DFT results

[r2SCAN] Li8SiO6 (space group P63cm): E_f = -2.33 eV/atom
[r2SCAN] triclinic ordered CuIn0.5Al0.5SeS (space group P1) (remark: signs depend on the cell's orientation): r41 = 1.52 pm/V, r52 = 1.51 pm/V, r63 = 1.50 pm/V, r51 = -1.28 pm/V, r11 = -1.22 pm/V, r13 = -1.21 pm/V
[r2SCAN+rVV10] SnO (space group Pmn21), at 300 K: phonon frequency below which 50% of the heat is carried for a grain size of 100 nm = 53 cm-1, phonon frequency below which 90% of the heat is carried for a grain size of 100 nm = 154 cm-1
[r2SCAN] monoclinic IrBiP (space group P21/c), at 300 K: frequency at 50% cumulative lattice thermal conductivity = 59 cm-1, frequency at 90% cumulative lattice thermal conductivity = 104 cm-1